Calculated properties

| Formula | Space group | Case | Functional | Result |
|---|---|---|---|---|
| Ga1 Mg2 Ru1 | P63/mmc, no. 194 | - | HSE06 | DOS near EF (about ±0.4 eV) 0.422 states/eV per atom |
| Co1 Pd2 | I4/mmm, no. 139 | neutral vacant palladium site, cell size N_atoms = 27 | GGA-PBEsol | DOS near EF (about ±0.4 eV) 1.100 states/eV per atom; spin polarization P close to the Fermi level -63.70 %; net spin magnetisation per cell 23.96 μ_B; largest single-site spin moment (m_max) 2.093 μ_B |
| Sc6RuCo | I4/mmm | - | vdW-DF2 | DOS near EF (about ±0.4 eV) 1.317 states/eV per atom; largest single-site spin moment (m_max) 0.000 μ_B |
| HfZrSeSTe2 | C2/m | - | r2SCAN+D3(BJ) | DOS near EF (about ±0.4 eV) 0.245 states/eV per atom; ΔH_mix relative to HfZrSe2Te2 (P-3m1) and HfZrS2Te2 (P-3m1) 0.986 meV per atom |
| C8 Ta5 Ti3 | R3m, no. 160 | silicon replacing carbon (site 8 of 8), doped with 4.17% silicon | r²SCAN | DOS near EF (about ±0.4 eV) 0.286 states/eV per atom |
| Ir5 Rh3 | Cmmm, no. 65 | - | optB88-vdW | DOS near EF (about ±0.4 eV) 1.101 states/eV per atom |
| Mg3Pd4Al | I4/mmm | neutral Pd-on-Mg antisite (14-fold site), 32-atom cell | mBEEF | DOS near EF (about ±0.4 eV) 0.367 states/eV per atom |
| K2ZrTaO6 | Fm-3m | Nb substituting for Zr, 1 in 4 | r2SCAN+SOC | DOS near EF (about ±0.4 eV) 0.412 states/eV per atom |
| C1 N2 Ti2 V1 | I4mm, no. 107 | neutral vacant vanadium site, cell size N_atoms = 30 | LDA | DOS near EF (about ±0.4 eV) 0.348 states/eV per atom |
| Mo2 Ta2 W3 | C2/m, no. 12 | titanium replacing tantalum, 1/8 substitution | vdW-DF3-opt1 | DOS near EF (about ±0.4 eV) 0.613 states/eV per atom |
| ordered Ta0.625Nb0.375C | R-3m, no. 166 | - | HISS | DOS near EF (about ±0.4 eV) 0.253 states/eV per atom |
| Ga5 Mo1 Sc2 | I4mm, no. 107 | - | HSE06 | DOS near EF (about ±0.4 eV) 0.331 states/eV per atom |